First-principles data

formula  symmetry  system  method  result
rhombohedral HfAg2SeO6  R3, no. 146  -  HSE06  calculated lowest direct bandgap 2.110 eV; median optical transition energy 10.33 eV
monoclinic SiTe  C2, no. 5  ε_[100] = +0.5%, uniaxial  HSE06+D3  calculated lowest direct bandgap 1.146 eV; energy relative to the unstrained structure 0.060 meV atom⁻¹; σ (uniaxial, tension positive) 0.123 GPa
rhombohedral CdZnTlBO3Cl2  R3, no. 146  under 0.5 GPa pressure  r2SCAN  calculated lowest direct bandgap 4.217 eV
monoclinic NbYSe4  C2/c, no. 15  biaxially strained by +2.25% in the (100) plane, cell otherwise fixed  HSE06  calculated lowest direct bandgap 0.920 eV
monoclinic Be2Si2P3Sb  C2, no. 5  constrained to the Be2Si2P3As lattice  r2SCAN  calculated lowest direct bandgap 0.957 eV
rhombohedral Al3NO7  R3m, no. 160  -  PBEsol+D3(BJ)  calculated lowest direct bandgap 2.364 eV
trigonal Sn2TiHfS8  P3m1, no. 156  -  HSE06+D3(BJ)  calculated lowest direct bandgap 1.500 eV
trigonal Sb4S3Se2Te  P3m1, no. 156  ε_[1-100] = +1.5%, uniaxial  HSE06+D3  calculated lowest direct bandgap 0.757 eV; energy relative to the unstrained structure 1.093 meV atom⁻¹; σ (uniaxial, tension positive) 0.823 GPa